Simulation summary

Zr3Pd4Ge2Si2 [Immm]
functional: r²SCAN
dip position in the reflection spectrum: 560 nm
R at the reflectance dip: 47 %

barium scandium oxide (Ba3Sc2O7) [I4/mmm]
functional: r²SCAN
dip position in the reflection spectrum: 510 nm
R at the reflectance dip: 3 %

intermetallic Sr7Al10 [R-3m]
functional: r²SCAN
dip position in the reflection spectrum: 460 nm
R at the reflectance dip: 51 %

yttrium titanium silicide (YTiSi3) [P6_3/mmc]
functional: r²SCAN
dip position in the reflection spectrum: 500 nm
R at the reflectance dip: 47 %